Calculated properties

crystal & symmetry & method & result \\
\hline
RbCeZn2Br8 & R-3, #148 & r2SCAN+U & Vzz at the Rb nucleus 1.52 ×10²¹ V/m²; (Vxx − Vyy)/Vzz at the Rb site 0.00; magnitude of the Rb quadrupole coupling constant 4.92 MHz; highest NQR transition frequency for Rb 2.46 MHz; Vzz at the Zn nucleus -4.31 ×10²¹ V/m²; (Vxx − Vyy)/Vzz at the Zn site 0.00 \\
LiNi6Si6 & P6/mmm & DFT (r2SCAN) & ħω_p 3.96 eV; root mean square (RMS) electron velocity on the Fermi surface 5.57 ×10⁵ m/s; interconnect figure of merit ρλ 18.0 ×10⁻¹⁶ Ω m²; minimum unscreened plasma frequency 2.47 eV; ωp,max 5.91 eV; product of resistivity and electron mean free path along the most favourable axis 8.43 ×10⁻¹⁶ Ω m² \\